Simulation summary

[harmonic transition-state theory on rev-vdW-DF2] reaction Rh(acac)(cod)* → Rh(cod)* + acac* on Rh(111) precovered with 10.2 H per nm², 1.57 nm² cell, acac: acetylacetonate, cod: 1,5-cyclooctadiene (remark: this method missed its lab check on clean surfaces' barriers; any barrier to entering the layer is left out; DFT didn't follow the whole path; may be too fast, as any rise to the separated fragments isn't counted): log10 of the reaction probability per collision from the gas (300 °C, if the layer doesn't block it) = 0.0
[PBEsol on r2SCAN geometries] CdTe (F-43m, cubic), Br_Te at the (111) CTB, twinned by rotation, not reflection, net charge +1 (remark: not checked against measurements): segregation energy (on the site nearest the fault plane, negative if bound, from the side of the polar fault on which the guest's energy is lower) = -0.012 eV
[r2SCAN + T-matrix and Boltzmann transport] 3C-SiC (F-43m), Ni on C's site, charge +2, Ni relaxed off the site, like an interstitial beside a vacancy, no free-carrier scattering, 1e20 defects/cm³ (remark: this method missed its lab check on dopants that give free carriers; the defect's scattering is probably a little low): mean phonon-defect scattering rate (2 THz) = 1.0 ns⁻¹, mean phonon-defect scattering rate (3 THz) = 21 ns⁻¹, mean phonon-defect scattering rate (4 THz) = 170 ns⁻¹, mean phonon-defect scattering rate (6 THz) = 240 ns⁻¹, mean phonon-defect scattering rate (8 THz) = 170 ns⁻¹, mean phonon-defect scattering rate (12 THz) = 150 ns⁻¹
[rev-vdW-DF2//r2SCAN+rVV10] silicon (100) surface in the 2×1 reconstruction with one hydrogen atom at each end of every dimer, etch step (*Si)2(*SiH)SiH + HCl(g) → (*Si)2SiHCl + *SiH2 (HCl breaking the Si-Si dimer bond; doped with P; P in place of a subsurface Si, two bonds from the site), simulation cell of 1.18 nm² (remark: not checked against measurements; a state is metallic, and so sensitive to the k-mesh): adsorption energy before reaction (negative if bound) = -0.15 eV
[r2SCAN+rVV10] a free-standing (011) film of 12 cation layers cut from non-polar orthorhombic (Pbcn) Hf0.5Zr0.5O2, indexed on a 4.9 × 5.7 × 5.2 Å cell, Hf and Zr in alternate planes, bare (remark: not checked against measurements): mean cation Bader charge in cation layer 7 (counted from the face with the higher vacuum level) = 2.68 e, mean cation Bader charge in cation layer 8 (counted from the face with the higher vacuum level) = 2.68 e, mean cation Bader charge in cation layer 9 (counted from the face with the higher vacuum level) = 2.68 e, mean cation Bader charge in cation layer 10 (counted from the face with the higher vacuum level) = 2.68 e, mean cation Bader charge in cation layer 11 (counted from the face with the higher vacuum level) = 2.65 e, mean cation Bader charge in cation layer 12 (counted from the face with the higher vacuum level) = 2.57 e
[r2SCAN on r2SCAN+rVV10 geometries] clean (111) surface of iridium, O atom (bonded to H and C) of intact adsorbed EtCOOH, adsorbed at an areal density of 0.98/nm²: Bader charge of O (ground state) = -1.23 e, Bader charge of O (with the core hole, counting its charge) = -0.79 e, adsorbate's gain of Bader electrons with the core hole (which overstates the charge transfer) = 0.53
[LAK on r2SCAN geometries] amorphous In-Zn oxide (In:Zn = 1:5), O atom (bonded to 1 In and 3 Zn; 3.87 Å from the defect) at an O vacancy (charge +2; the missing O was bonded to 4 Zn; nearest metals Zn at 1.9 Å, Zn at 2.3 Å, Zn at 2.3 Å, Zn at 2.6 Å and Zn at 3.1 Å) (remark: such values missed their lab check; a learned potential made the glass): quadrupole coupling C_Q of ¹⁷O = 1.84 MHz
[r2SCAN+rVV10] freestanding (-111)-oriented monoclinic HfO2 (P21/c) thin film with a thickness of 5 cation layers, 44 Å² surface cell, 6 H2O added to each of the top and bottom faces (remark: the same calculation in HSE06 missed its lab check; some molecules are loosely bound and turn easily; sensitive to the arrangement of H; the k-mesh can miss a band edge): ionisation energy (from the bulk band edge, mean of both faces) = 5.73 eV
[r2SCAN+rVV10] p-OSG (SiCOH) with 2 CH3 per 3 Si (cell composition Si27C18O45H54), one CO2 molecule, energetically preferred site in one glass model, centered 2.64 Å from the nearest atom of the unperturbed network, closest approach O–H at 2.58 Å (remark: not checked against measurements; the glass is a bond-switching model): solution energy (from the free gas, negative if bound) = -0.39 eV, zero-point correction to the solution energy = 0.02 eV
[PBEsol] antipolar orthorhombic (Pbca) Hf0.5Zr0.5O2 with Ti on 9.38% of the cation sites, stress-free, one quasi-random Zr15Hf14Ti3O64 cell (remark: not checked against measurements): energy relative to the polar Pca21 phase = -8.5 meV per formula unit
[r2SCAN+rVV10] F adatom on Ru(0001) (remark: not checked against measurements; the program warned about an electronic state): adsorption energy from the free atom (negative if bound) = -4.179 eV
[RPBE//r2SCAN+rVV10] bare Si(001)-2×1 surface, reaction SbH3(g) → SbH2* + H* (dissociative adsorption) at the two atoms of one dimer (bare Ge and bare Ge), A = 2.36 nm² per surface cell (remark: not checked against measurements): adsorption energy before reaction (negative if bound) = -0.31 eV, reaction energy (from the separated reactants to the product) = -1.27 eV
[HSE06 at r2SCAN's lattice] ZnGaInO4 (P2/m, monoclinic), complex of a lithium dopant on a zinc site and an interstitial hydrogen atom, Ga and Zn ordered in rows, charge 0, C1 symmetry, local vibrational mode: the 3rd highest of 3, a bend or wag of H across its bond to O: harmonic wavenumber = 1075 cm-1
[r2SCAN+rVV10] 5-layer stack of MoS2 in AbA CaC AbA BaB AbA stacking, stacking sequence read from the bottom up, capital letters denote anions: lattice constant (fixed at the lone layer's) = 3.171 Å
[r2SCAN] extra Li atom in H-free amorphous silicon oxycarbide with 9% C, Fermi level at the middle of the band gap (remark: not checked against measurements; the glass is a bond-switching model): most stable charge state = 1 e
[rev-vdW-DF2] H-transfer step from adsorbed CH2CCH2 to the Cu(111) surface, CH2CCH2* → CH2CCH* + H*: C-H distance in the transition state (breaking bond) = 1.61 Å, magnitude of the transition state's imaginary frequency (rigid slab) = 1063 cm-1, net Bader charge on the adsorbate in the transition state = -0.59 e, zero-point correction to the forward barrier = -0.18 eV
[PBE0-D3(BJ)] gas-phase reaction La(vinyl)3 → LaH(vinyl)2 + C2H2 (remark: not checked against measurements): reaction enthalpy at 298 K = 205.5 kJ/mol, reaction entropy at 298 K and 1 bar = 123 J/(mol K)
[scalar-relativistic CCSD(T)] neutral He atom interacting with a neutral Cd atom in vacuum, for the lowest-energy unrestricted determinant found (remark: unlike r2SCAN's): net number of unpaired spins (0.3 Å apart) = 0.00
[rev-vdW-DF2//r2SCAN+rVV10] hexafluoroacetylacetone (enol) adsorbed on β-Si3N4(0001) with 6.0 F and 6.0 NH per nm², adsorbed without dissociation, 0.67/nm² (remark: not checked against measurements): adsorption energy (negative if bound) = -0.48 eV
[ωB97X-D3(BJ)] gaseous MnCl(CO)4, name: tetracarbonylchloromanganese: Hirshfeld charge on the Mn atom = 0.04 e, Hirshfeld charge on the Cl atom = -0.24 e, least positive Hirshfeld charge on one carbonyl ligand = 0.01 e, most positive Hirshfeld charge on one carbonyl ligand = 0.08 e
[PBEsol] wurtzite GaN with Y on 4.17% of the cation sites, stress-free, one quasi-random Ga46Y2N48 cell (remark: not checked against measurements): electromechanical coupling kt² = 2.1 %
[r2SCAN+rVV10] AlN (wurtzite), Sr content 25% and Hf content 25% of cation sites, fully relaxed, single Al24Sr12Hf12N48 SQS: longitudinal sound speed along c at open circuit = 5.59 km/s
[HSE06 ΔSCF on r2SCAN geometries] baddeleyite (ZrO2), complex of an aluminum dopant on a zirconium site and an interstitial hydrogen atom, charge -2, atom: Al with 5 O at 1.86 to 2.04 Å, part of the defect (remark: such values missed their lab check, which had only other elements): core-level Al 2p binding-energy shift (relative to Al on Zr's site at charge -1) = -0.50 eV
[HSE06-D3(BJ) on r2SCAN+rVV10 geometries] WS2 (4 layers, AbA BcB CaC BcB from bottom to top), stacking sequence read from the bottom up, capital letters denote anions (remark: not checked against measurements): electrostatic potential step (vacuum above minus below) = -49.3 mV, out-of-plane 2D polarization (positive upward) = -0.437 pC/m
[optB88-vdW//rev-vdW-DF2] Cl loss from cyclic C(CH2CH3)(SiCl)CHCHCHCH* to cyclic C(CH2CH3)(Si)CHCHCHCH* and adsorbed Cl on Si-terminated NiSi2(111) (remark: not checked against measurements): reaction energy (each species adsorbed separately) = -0.10 eV
[HSE06] InSb, fluorine dopant on an antimony site (remark: a charge may not be stable; this method missed its lab check): highest stable charge = 2 e, lowest stable charge = 0.00 e
[PW6B95-D3(BJ)//ωB97X-D3(BJ)] gaseous IrF5 (remark: the singlet is spin-contaminated, so the true gap may be twice this; a ground state's spin is unsure; strong spin-orbit coupling is left out): energy of the singlet relative to the triplet = 25.5 kJ/mol
[CCSD(T)//ωB97X-D3(BJ)] gas-phase dissociative electron attachment e⁻ + SiCl2(PMe3) → SiCl2⁻ + PMe3 (remark: not checked against measurements): thermochemical threshold energy at 0 K = -0.11 eV
[LAK] substitutional H on the O site in the TiN(001)/m-HfO2(010)/TiN(001) MIM stack, O-rich by 3.7 per nm², in the m-HfO2 dielectric, 10.0 Å from the terminating plane of the electrode at interface 1, first shell of 3 Hf, density per area 9.4×10¹³ cm⁻² (remark: one site in one model): charge state at the electrode's Fermi level = 1 e, number of Bader electrons that the electrode gains from the defect = 0.58, Bader charge of the H atom = -0.66 e
[PBEsol] polar orthorhombic (Pca21) HfO2 with Ca on 6.25% of the cation sites and Mo on 6.25% of the cation sites, stress-free, one quasi-random Hf28Ca2Mo2O64 cell, single domain, axis 1 the long one and 3 along the polarization as counted from fluorite (remark: not checked against measurements): elastic constant C11 = 334 GPa, elastic constant C22 = 364 GPa, elastic constant C33 = 360 GPa, elastic constant C23 = 120 GPa, elastic constant C13 = 102 GPa, elastic constant C12 = 128 GPa
[ωB97M-V//ωB97X-D3(BJ)] gaseous GeI4, name: germanium tetraiodide: change in the cation's energy on relaxing from the neutral's geometry (the cation is rearranged) = -0.58 eV, change in the anion's energy on relaxing from the neutral's geometry = -0.82 eV
[r2SCAN+rVV10//rev-vdW-DF2] the reaction Al(CH3)2* + WCl5* → Al(CH3)2Cl* + WCl4* on W(110) (remark: this method puts whole depositions too far uphill): reaction energy (each species adsorbed separately) = -0.55 eV